First-principles data

According to PBEsol, SnTiC2 (space group R-3m) (-2.4% biaxial strain in the (0001) plane) has a strain component in the direction normal to (0001) of 1.465 %.

At the PBE level, MgSiN2 (space group P3m1) (+1.5% biaxial strain in the (0001) plane) shows a strain component in the direction normal to (0001) of -0.625 %.

At the PBE+D3(BJ) level, ordered GaTe<sub>0.25</sub>Se<sub>0.5</sub>S<sub>0.25</sub> (space group P3m1, trigonal) ((0001) biaxial strain, ε = -2.4%) shows a strain component in the direction normal to (0001) of 1.471 %.

According to PBEsol, Al<sub>4</sub>CoNi<sub>3</sub> (space group R-3m, rhombohedral) ((0001) biaxial strain, ε = -1.5%) has a strain component in the direction normal to (0001) of 0.861 %.

According to PBEsol, AsIMg<sub>2</sub> (space group R3m, rhombohedral) ((0001) biaxial strain, ε = -1.5%) has a strain component in the direction normal to (0001) of 1.052 %.

At the rev-vdW-DF2 level, AsGe<sub>2</sub>SbTe<sub>5</sub> (space group P3m1, trigonal) ((0001) biaxial strain, ε = -1.5%) shows a strain component in the direction normal to (0001) of 1.567 %.

At the rev-vdW-DF2 level, AsB (space group P6<sub>3</sub>/mmc, hexagonal) ((0001) biaxial strain, ε = +3%) shows a strain component in the direction normal to (0001) of -0.070 %.

According to PBEsol, dhcp Al (space group P63/mmc) (+1% biaxial strain in the (0001) plane) has a strain component in the direction normal to (0001) of -0.417 %.

At the PBE level, Li2TaAsO6 (space group R3) (-1.2% biaxial strain in the (0001) plane) shows a strain component in the direction normal to (0001) of 0.769 %.

According to PBE+D3(BJ), Sb2S3 (space group R-3m) (+1.5% biaxial strain in the (0001) plane) has a strain component in the direction normal to (0001) of -1.556 %.

At the PBEsol level, LaYAl2O6 (space group R32) (+2.4% biaxial strain in the (0001) plane) shows a strain component in the direction normal to (0001) of -1.141 %.

According to PBE, 8H-CSi ((0001) biaxial strain, ε = -0.75%) has a strain component in the direction normal to (0001) of 0.155 %.

At the PBEsol level, ordered Sc<sub>0.4</sub>In<sub>0.4</sub>Al<sub>0.2</sub>N (space group R3m, rhombohedral) ((0001) biaxial strain, ε = +0.8%) shows a strain component in the direction normal to (0001) of -0.383 %.

At the PBEsol level, HfN<sub>3</sub>Zr<sub>2</sub> (space group P-3m1, trigonal) ((0001) biaxial strain, ε = -1%) shows a strain component in the direction normal to (0001) of 0.852 %.

According to PBEsol, In2CS (space group R3m) (-2% biaxial strain in the (0001) plane) has a strain component in the direction normal to (0001) of 1.067 %.

According to PBEsol, wurtzite CdS (space group P63mc) (+1% biaxial strain in the (0001) plane) has a strain component in the direction normal to (0001) of -0.959 %.

According to PBEsol, C<sub>8</sub>Rb (space group P6/mmm, hexagonal) ((0001) biaxial strain, ε = -1%) has a strain component in the direction normal to (0001) of 1.086 %.

According to rev-vdW-DF2, Ge<sub>2</sub>SbScTe<sub>5</sub> (space group P3m1, trigonal) ((0001) biaxial strain, ε = -2%) has a strain component in the direction normal to (0001) of 1.626 %.

According to PBE+D3(BJ), ordered W<sub>0.5</sub>Mo<sub>0.5</sub>STe (space group P3m1, trigonal) ((0001) biaxial strain, ε = +4.5%) has a strain component in the direction normal to (0001) of -1.641 %.

At the PBE+D3(BJ) level, ordered W<sub>0.5</sub>Mo<sub>0.5</sub>Se<sub>2</sub> (space group P-6m2, hexagonal) ((0001) biaxial strain, ε = +1.2%) shows a strain component in the direction normal to (0001) of -0.463 %.

At the rev-vdW-DF2 level, O<sub>5</sub>Pb<sub>2</sub>SnZn (space group P3m1, trigonal) ((0001) biaxial strain, ε = -0.8%) shows a strain component in the direction normal to (0001) of 0.939 %.

At the PBE level, Ga<sub>2</sub>N<sub>7</sub>Sc<sub>5</sub> (space group R-3m, rhombohedral) ((0001) biaxial strain, ε = +1%) shows a strain component in the direction normal to (0001) of -0.435 %.

According to PBEsol, CGe<sub>2</sub>Si<sub>9</sub> (space group P3m1, trigonal) ((0001) biaxial strain, ε = +0.8%) has a strain component in the direction normal to (0001) of -0.293 %.

According to PBE, TaSiC2 (space group P3m1) (+1.5% biaxial strain in the (0001) plane) has a strain component in the direction normal to (0001) of -0.886 %.

According to PBE, SnSiGe2 (space group R3m) (+2.4% biaxial strain in the (0001) plane) has a strain component in the direction normal to (0001) of -0.899 %.

According to PBEsol, ordered Ga<sub>0.5</sub>Al<sub>0.5</sub>As<sub>0.5</sub>Sb<sub>0.5</sub> (space group R3m, rhombohedral) ((0001) biaxial strain, ε = +1.5%) has a strain component in the direction normal to (0001) of -0.746 %.

At the PBE+D3(BJ) level, LuTlPI (space group R3m) (-3.6% biaxial strain in the (0001) plane) shows a strain component in the direction normal to (0001) of 2.546 %.

At the PBE+D3(BJ) level, MoReS<sub>2</sub>Te<sub>2</sub> (space group P3m1, trigonal) ((0001) biaxial strain, ε = +1.5%) shows a strain component in the direction normal to (0001) of -1.146 %.

According to PBEsol, Ru ((0001) biaxial strain, ε = +0.5%) has a strain component in the direction normal to (0001) of -0.286 %.

According to PBE+D3(BJ), HfS<sub>2</sub>Se<sub>2</sub>Sn (space group P3m1, trigonal) ((0001) biaxial strain, ε = -1.2%) has a strain component in the direction normal to (0001) of 0.677 %.

According to PBEsol, As<sub>2</sub>CdSi (space group R3m, rhombohedral) ((0001) biaxial strain, ε = -2.4%) has a strain component in the direction normal to (0001) of 1.756 %.

At the PBEsol level, AlN<sub>3</sub>Ti<sub>4</sub> (space group P6<sub>3</sub>/mmc, hexagonal) ((0001) biaxial strain, ε = -1.6%) shows a strain component in the direction normal to (0001) of 0.943 %.